Calculated properties

With GGA-PBEsol, we obtain for a Se atom occupying a N lattice site (Se_N) (site 2 of 4) in orthorhombic ordered Ta0.5Nb0.5N (space group Pmm2, #25) (1 out of 12) a density of electronic states g(E) within roughly 0.4 eV on either side of the Fermi level of 0.118 states/eV per atom.

With LDA, we obtain for a Ni atom occupying a Fe lattice site (Ni_Fe) (next to 4 Fe and 4 Mn) in tetragonal Mn3Fe3Co2 (space group P-4m2, #115) (x_Ni = 16.7%) a density of electronic states g(E) within roughly 0.4 eV on either side of the Fermi level of 1.420 states/eV per atom, a spin polarization around the Fermi energy of 7.58 %, a total spin moment per cell of 28.29 μB and a largest atomic spin magnetic moment of 2.407 μB.

Calculations on As substituting for Se (site 4 of 5) in NbMo3Se5Te3 (space group P3m1) (20% As) with GGA-PBE (remark: doubtful) yield a density of electronic states g(E) within roughly 0.4 eV on either side of the Fermi level of 0.454 states/eV per atom.

Calculations on a neutral F interstitial in PbSiGe2 (space group P-4m2) (32-atom cell) with GGA-PBEsol yield a density of electronic states g(E) within roughly 0.4 eV on either side of the Fermi level of 0.183 states/eV per atom.

Calculations on a Si atom occupying an Al lattice site (Si_Al) in cubic AgPdAl2 (space group Fm-3m, #225) (x_Si = 12.5%) with GGA-PBE yield a density of electronic states g(E) within roughly 0.4 eV on either side of the Fermi level of 0.252 states/eV per atom.

With GGA-PBEsol, we obtain for monoclinic WP2 a density of electronic states g(E) within roughly 0.4 eV on either side of the Fermi level of 0.303 states/eV per atom.

Calculations on orthorhombic Mg2Cu2SnSb (space group Pmn21, #31) with r²SCAN yield a density of electronic states g(E) within roughly 0.4 eV on either side of the Fermi level of 0.249 states/eV per atom.

With GGA-PBEsol, we obtain for TaNb2C3 (space group P2/m) a density of electronic states g(E) within roughly 0.4 eV on either side of the Fermi level of 0.341 states/eV per atom.

Calculations on a neutral Cu vacancy (next to 1 Al and 11 Cu) in Cu3Al (space group P21/m) (32-atom cell) with GGA-PBEsol yield a density of electronic states g(E) within roughly 0.4 eV on either side of the Fermi level of 0.287 states/eV per atom.

With r²SCAN+SOC, we obtain for Au substituting for Cu (next to 8 Al and 3 Co) in CoNiCu2Al6 (space group P3m1) (1 in 6) a density of electronic states g(E) within roughly 0.4 eV on either side of the Fermi level of 0.221 states/eV per atom.

With GGA-PBEsol, we obtain for a Zr atom occupying a Th lattice site (Zr_Th) in orthorhombic ThAu (space group Cmcm, #63) (1 out of 12) a density of electronic states g(E) within roughly 0.4 eV on either side of the Fermi level of 0.985 states/eV per atom.

Calculations on tetragonal ZrVC2 (space group P4/mmm, #123) (+1.5% biaxial strain in the (001) plane) with GGA-PBEsol yield a density of electronic states g(E) within roughly 0.4 eV on either side of the Fermi level of 0.455 states/eV per atom.

Calculations on tetragonal FeCo4 (space group I4/mmm, #139) with GGA-PBE yield a density of electronic states g(E) within roughly 0.4 eV on either side of the Fermi level of 1.082 states/eV per atom, a spin polarization around the Fermi energy of -58.47 % and a largest atomic spin magnetic moment of 2.563 μB.

With GGA-PBE, we obtain for rhombohedral Mg4InSb (space group R-3m, #166) a density of electronic states g(E) within roughly 0.4 eV on either side of the Fermi level of 0.208 states/eV per atom.

With GGA-PBE, we obtain for cubic Pb2RuFeO6 (space group Fm-3m, #225) (remark: not the ground state; doubtful) a density of electronic states g(E) within roughly 0.4 eV on either side of the Fermi level of 0.458 states/eV per atom.

With GGA-PBE, we obtain for orthorhombic Hf3Ge4Si2 (space group C222, #21) a density of electronic states g(E) within roughly 0.4 eV on either side of the Fermi level of 0.363 states/eV per atom.

With GGA-PBE, we obtain for V2CoNiSi2 (space group P-4m2) (remark: doubtful) a density of electronic states g(E) within roughly 0.4 eV on either side of the Fermi level of 0.720 states/eV per atom and a spin polarization around the Fermi energy of 41.70 %.

With GGA-PBEsol, we obtain for orthorhombic Ba2TiTaO6 (space group Cmmm, #65) a density of electronic states g(E) within roughly 0.4 eV on either side of the Fermi level of 0.218 states/eV per atom.

Calculations on tetragonal TiMoCoAl5 (space group P4/mmm, #123) with GGA-PBE yield a density of electronic states g(E) within roughly 0.4 eV on either side of the Fermi level of 0.741 states/eV per atom.

With r²SCAN, we obtain for monoclinic Hf5N5O2 (space group C2/m, #12) a density of electronic states g(E) within roughly 0.4 eV on either side of the Fermi level of 0.097 states/eV per atom.

Calculations on a Ge atom occupying a Ni lattice site (Ge_Ni) in orthorhombic FePtPdNi (space group Pmmm, #47) (x_Ge = 12.5%) with GGA-PBE yield a density of electronic states g(E) within roughly 0.4 eV on either side of the Fermi level of 0.958 states/eV per atom, a spin polarization around the Fermi energy of -57.87 %, a total spin moment per cell of 36.09 μB and a largest atomic spin magnetic moment of 3.204 μB.

With PW91, we obtain for the (11-20) surface plane of hexagonal VSe (space group P63/mmc, #194) (3.6 Å thin film) (remark: not the ground state) a density of electronic states g(E) within roughly 0.4 eV on either side of the Fermi level of 1.134 states/eV per atom, a spin polarization around the Fermi energy of 41.80 % and a largest atomic spin magnetic moment of 1.827 μB.

Calculations on hexagonal Ta2NbN3 (space group P-6, #174) with revPBE yield a density of electronic states g(E) within roughly 0.4 eV on either side of the Fermi level of 0.121 states/eV per atom.

With TPSS, we obtain for NiZnSb (space group F-43m) a density of electronic states g(E) within roughly 0.4 eV on either side of the Fermi level of 0.359 states/eV per atom.